Simulation summary

* hexagonal GdPd2Al3 (P6/mmm, No. 191): PBE net magnetic moment 0.00 μB per atom
* monoclinic Tl5Cu3Br9 (Cm, No. 8): r²SCAN+rVV10 net magnetic moment 0.00 μB per atom
* SiOI2 (P21): PBE net magnetic moment 0.00 μB per atom
* NaScTi2O6 (R-3): r2SCAN net magnetic moment 0.00 μB per atom
* monoclinic RbTa(PO4)2 (C2/m, No. 12): r2SCAN net magnetic moment 0.00 μB per atom
* orthorhombic NbPdP (Pnma, No. 62): r2SCAN net magnetic moment 0.00 μB per atom
* hexagonal Be2NbN3 (P6122, No. 178): r2SCAN net magnetic moment 0.00 μB per atom
* tetragonal NaRh6Zn4Sn (I4/mmm, No. 139): r2SCAN net magnetic moment 0.00 μB per atom
* Co8FeS8 (Fm-3m): r2SCAN (remark: the magnetic order is undecided) net magnetic moment 0.06 μB per atom
* orthorhombic B2SO6 (Fdd2, No. 43): PBE0 net magnetic moment 0.00 μB per atom
* monoclinic KBiP2S6 (P21, No. 4): r2SCAN net magnetic moment 0.00 μB per atom
* Heusler Co2FeIn (Fm-3m): PBE net magnetic moment 1.29 μB per atom